La2MnCo3Ge4 (C222, #21) / HSEsol / net magnetic moment μ 0.97 Bohr magnetons per atom
Co2FeCu7 (Pm) / GGA-PBEsol / net magnetic moment μ 0.55 Bohr magnetons per atom
V2Zn5Fe (C222) / GGA-PBEsol (remark: doubtful: two programs disagree under PBEsol) / net magnetic moment μ 0.11 Bohr magnetons per atom
Li2RuBr6 (R-3) / PBEsol+SOC / net magnetic moment μ 0.22 Bohr magnetons per atom
MgCdMn4Te6 (P3m1, #156), on the lattice of MgCdZn4Te6 / HSE06 / net magnetic moment μ 1.67 Bohr magnetons per atom
CaFe3ZnAl (P2/m, #10) / GGA-PBEsol / net magnetic moment μ 0.91 Bohr magnetons per atom
CrCu5 (Cmmm) / GGA-PBEsol (remark: not the ground state) / net magnetic moment μ 0.61 Bohr magnetons per atom
Fe6ZnSi (P4/mmm, #123) / HISS / net magnetic moment μ 2.17 Bohr magnetons per atom
Fe2Pt (Cmmm, #65) / HISS (remark: doubtful: it relaxed to a cell whose proportions differ from the given one's by over 8%) / net magnetic moment μ 2.28 Bohr magnetons per atom
KCrO2 (Cmcm) / PBEsol+SOC / net magnetic moment μ 0.00 Bohr magnetons per atom
Fe9AlZn2 (P-3m1, #164) / PBEsol+SOC / net magnetic moment μ 1.80 Bohr magnetons per atom
Mn2C (Pnnm, #58) / HSE06 (remark: doubtful) / net magnetic moment μ 2.01 Bohr magnetons per atom